First-principles data

We ran r2SCAN+rVV10 on the reaction Si-C + HBr → Si-Br + H-C of one molecule with one Si-C bond in amorphous SiOCN with 11% H (modelled as Si40O40N18C10H14) (at one 2.03 Å bond picked for a low transition state, with the attacked Si bonded to 1 O, 1 N and 2 C, and the leaving C to 4 Si at angles of 99°, 115° and 116° to the bond, at the transition state) (remark: the glass is a bond-switching model; the highest of 2 saddles) and found that its Bader charge of the attacked Si is 2.89 e, its Bader charge of the leaving C is -2.43 e, its Bader charge of the molecule's Br is -0.54 e and its Bader charge of the transferred H is 0.24 e.

We ran r2SCAN+rVV10 on the reaction Si-O + H2 → Si-H + H-O of one molecule with one Si-O bond in amorphous Hf2Si2O5N2 (at one 1.66 Å bond picked as typical, with the attacked Si bonded to 2 O and 2 N, and the leaving O to 1 Si and 2 Hf at angles of 92° and 97° to the bond, with the molecule beside it, before it reacts) (remark: a learned potential made the glass) and found that its Bader charge of the attacked Si is 3.14 e, its Bader charge of the leaving O is -1.47 e, its Bader charge of the molecule's attacking H is -0.02 e and its Bader charge of the transferred H is 0.00 e.